Computed values

According to phonons alone in r2SCAN, at 300 K, cubic Sc3GaO (Pm-3m) has a mean free path of electrons at 300 K in r2SCAN, with any correction for spin-orbit coupling of 4.6 nm and a phonon-limited resistivity at 300 K of 32.45 μΩ cm. At the phonons alone in r2SCAN, at 300 K level, orthorhombic LaSc2S4 (Cmcm) shows a mean free path of electrons at 300 K in r2SCAN, with any correction for spin-orbit coupling of 4.7 nm and a phonon-limited resistivity at 300 K in r2SCAN, with any correction for spin-orbit coupling of 81.56 μΩ cm. At the the Boltzmann equation for a metal (on r2SCAN's electron-phonon coupling, with PBEsol's spin-orbit correction) level, hexagonal PtAg (P-6m2) shows a mean free path of electrons at 300 K in r2SCAN, with any correction for spin-orbit coupling of 18.4 nm, a phonon-limited resistivity at 300 K of 5.93 μΩ cm, a resistivity at 300 K of a square wire 8 nm wide in r2SCAN, with any correction for spin-orbit coupling of 11.0 μΩ cm, a Drude lifetime of the electrons at 300 K in r2SCAN, with any correction for spin-orbit coupling of 19.5 fs, a ratio of the highest to the lowest resistivity by direction in r2SCAN, with any correction for spin-orbit coupling of 1.31 and a phonon-limited resistivity at 300 K along the best direction in r2SCAN, with any correction for spin-orbit coupling of 5.46 μΩ cm. According to phonons alone in r2SCAN, at 300 K, L12 MgAg3 (Pm-3m) has a mean free path of electrons at 300 K in r2SCAN, with any correction for spin-orbit coupling of 28.5 nm and a phonon-limited resistivity at 300 K in r2SCAN, with any correction for spin-orbit coupling of 3.02 μΩ cm. According to phonons alone in r2SCAN, at 300 K, orthorhombic Ru5Rh3 (Pmm2) has a mean free path of electrons at 300 K in r2SCAN, with any correction for spin-orbit coupling of 5.9 nm and a phonon-limited resistivity at 300 K of 11.76 μΩ cm. According to phonons alone in r2SCAN, at 300 K, delta′-Ti2N has a mean free path of electrons at 300 K in r2SCAN, with any correction for spin-orbit coupling of 5.2 nm and a phonon-limited resistivity at 300 K in r2SCAN, with any correction for spin-orbit coupling of 38.29 μΩ cm. At the phonons alone in r2SCAN, at 300 K level, rhombohedral Sc5SeS4 (R-3m) shows a mean free path of electrons at 300 K in r2SCAN, with any correction for spin-orbit coupling of 2.4 nm and a phonon-limited resistivity at 300 K in r2SCAN, with any correction for spin-orbit coupling of 48.62 μΩ cm. According to the Boltzmann equation for a metal (on r2SCAN's electron-phonon coupling, with PBEsol's spin-orbit correction), LaIrPO (P4/nmm) has a mean free path of electrons at 300 K in r2SCAN, with any correction for spin-orbit coupling of 5.0 nm, a phonon-limited resistivity at 300 K in r2SCAN, with any correction for spin-orbit coupling of 48.03 μΩ cm, a resistivity at 300 K of a square wire 8 nm wide in r2SCAN, with any correction for spin-orbit coupling of 43.0 μΩ cm, a Drude lifetime of the electrons at 300 K of 9.8 fs, a ratio of the highest to the lowest resistivity by direction in r2SCAN, with any correction for spin-orbit coupling of 29.60 and a phonon-limited resistivity at 300 K along the best direction in r2SCAN, with any correction for spin-orbit coupling of 32.56 μΩ cm.